DFT results

Cs2Pb2ClF5 in Imm2 (start: r²SCAN) was studied in GW (G₀W₀@r2SCAN), where its theoretical electronic band gap equals 5.63 eV.
Within r2SCAN, CsCl-type LaCd in Pm-3m (no spin) is found to have a crystal density of 6.87 g/cm3, a cohesive energy (E_coh) of 2.87 eV/atom and an electronic DOS g(EF) of 1.339 per eV per atom.
Within r2SCAN+D4, monoclinic GaMoO4 in C2/m is found to have a wavenumber of the softest optical phonon of 107 cm-1, a highest Γ-point phonon frequency including LO–TO splitting of 854 cm-1 and a summed width of the hyperbolic frequency windows of 654 cm-1.
hexagonal YZnSi in P-6m2 was studied in r2SCAN+rVV10, where its formation energy with respect to competing phases equals -41 meV/atom and its electronic DOS g(EF) equals 0.38 per eV per atom.
Within r2SCAN+rVV10, orthorhombic Pb(N3)Br in Pnma is found to have a ΔEf of -0.07 eV/atom.
Within r2SCAN, of the electrons alone, at long wavelengths, tetragonal LiBiS2 in I41/amd is found to have a linear birefringence of 1.406 and a refractive index (RI) of 3.950.
LiZnP in F-43m was studied in r2SCAN, where its conduction-band effective mass equals 0.21 m0.
Within r2SCAN, monoclinic AgNbMoO6 in Cm is found to have a total magnetic moment per atom of 0.00 Bohr magnetons per atom.
tetragonal CsHgO in I4/mmm was studied in r2SCAN+rVV10, where its crystal density equals 6.32 g/cm3, its formation energy with respect to competing phases equals 79 meV/atom and its cohesive energy (E_coh) equals 2.38 eV/atom.
Within r2SCAN+rVV10, monoclinic NaAcSb2Se in P21/m is found to have a total magnetic moment per atom of 0.00 Bohr magnetons per atom.
Within isotropic Eliashberg theory in PBEsol, orthorhombic Sr3Al2Ge2 in Immm is found to have a superconducting critical temperature Tc from the isotropic Eliashberg equations of 0.0 K.
Within r2SCAN+rVV10, monoclinic NaAlS2 in Cc is found to have a lowest zone-center optical phonon frequency of 35 cm-1, a highest Γ-point phonon frequency including LO–TO splitting of 531 cm-1 and an average frequency ω_avg of the polar lattice vibrations of 42 cm-1.